substitutionally H-doped Zn2SnO4 (P4122) (3.12% of O sites, 1.5×10²¹ cm⁻³), neutral charge state, periodic dopant images, 3 Zn and 1 Sn nearest neighbours, cell held at the pristine r2SCAN lattice, site symmetry 1, SOC neglected | TASK on r²SCAN geometries (remark: the same calculation in HSE06 missed its lab check; the mass is rough, as the band is strongly mixed) | electron optical effective mass: 0.639 mₑ | unscreened free-carrier plasma energy: 1.83 eV
carbon-doped BP (F-43m) with a dopant concentration of 6.7×10²⁰ atoms/cm³ (1.56% of the boron replaced), periodic dopants in the neutral charge state, lattice vectors of the r2SCAN-relaxed undoped host, spin-orbit effects omitted | HSE06 on r²SCAN geometries (remark: this method missed its lab check; the mass is rough, as the band is strongly mixed) | electron optical effective mass: 0.364 mₑ | unscreened free-carrier plasma energy: 1.59 eV
GaN (hexagonal, P63mc) with 6.25% Hf occupancy on the Ga site (2.7×10²¹ cm⁻³), periodic dopants in the neutral charge state, lattice vectors of the r2SCAN-relaxed undoped host, spin-orbit effects omitted | LAK on r²SCAN geometries (remark: the same calculation in HSE06 missed its lab check; the mass is rough, as the band is strongly mixed) | electron optical effective mass: 0.747 mₑ | unscreened free-carrier plasma energy: 2.25 eV
BAs (F-43m) with Sn on 6.25% of the B sites (2.3×10²¹ cm⁻³), periodic array of neutral dopants, at the undoped r2SCAN lattice, no spin-orbit coupling | TASK on r²SCAN geometries (remark: the same calculation in HSE06 missed its lab check) | electron optical effective mass: 0.393 mₑ | unscreened free-carrier plasma energy: 2.83 eV
3C-SiC (F-43m) with Se on 1.56% of the C sites (7.6×10²⁰ cm⁻³), periodic array of neutral dopants, at the undoped r2SCAN lattice, no spin-orbit coupling | TASK on r²SCAN geometries (remark: the same calculation in HSE06 missed its lab check) | electron optical effective mass: 0.346 mₑ | unscreened free-carrier plasma energy: 2.46 eV
GaN (hexagonal, P63mc) with 2.78% Cl occupancy on the N site (1.2×10²¹ cm⁻³), periodic dopants in the neutral charge state, lattice vectors of the r2SCAN-relaxed undoped host, spin-orbit effects omitted | HSE06 on r²SCAN geometries (remark: this method missed its lab check) | electron optical effective mass: 0.599 mₑ | unscreened free-carrier plasma energy: 2.37 eV
chlorine-doped CdTe (F-43m) with a dopant concentration of 9.0×10²⁰ atoms/cm³ (6.25% of the tellurium replaced), periodic impurity array (q = 0), undoped r2SCAN+rVV10 latt. params., w/o SOC | HSE06 on r²SCAN geometries (remark: this method missed its lab check; the mass is rough, as the band is strongly mixed; the sampled k-points may miss some valleys) | electron optical effective mass: 0.371 mₑ | unscreened free-carrier plasma energy: 1.83 eV
3C polytype of SiC (F-43m) with selenium substituting for 3.12% of the silicon at a dopant density of 1.5×10²¹ cm⁻³, periodic doping, neutral charge state, lattice vectors held at pristine r2SCAN values, -43m symmetry at the dopant, SOC off | HSE06 on r²SCAN geometries (remark: this method missed its lab check; another form is close in energy, and other methods may prefer it; the mass is rough, as the band is strongly mixed) | electron optical effective mass: 0.476 mₑ | unscreened free-carrier plasma energy: 2.96 eV